r²SCAN gives the Mn-C pair (Mn on Cu's site and interstitial C) in CuAl2 in I4/mcm (θ phase structure, 96-site supercell, 2.15 Å apart, sharing 2 host neighbours, C beside 4 Al) (remark: the functionals find different magnetic states) a local magnetic moment on Mn of 2.78 Bohr magnetons and a local magnetic moment on C of 0.01 Bohr magnetons.
r²SCAN gives Mn diffusion by exchange with a vacancy in Ta2AlC in P63/mmc (Al-site substitutional–vacancy pair, vacancy also on the Al site) a local magnetic moment on Mn in the most stable configuration of 3.80 Bohr magnetons, a relaxation volume in the lowest-energy state of 0.8 Å^3, a d_min(Mn-Ta) in the lowest-energy configuration of 2.86 Å and a d_min(Mn-Al) in the lowest-energy configuration of 3.01 Å.
r²SCAN predicts that the substitutional-interstitial Mn-N pair (Mn on the Ru site) in elemental ruthenium in P63/mmc (96-site supercell, pair distance 1.78 Å, no shared host neighbors, N coordinated to 3 Ru) (remark: the functionals find different magnetic states) has a local magnetic moment on Mn of 2.56 Bohr magnetons and a local magnetic moment on N of 0.07 Bohr magnetons.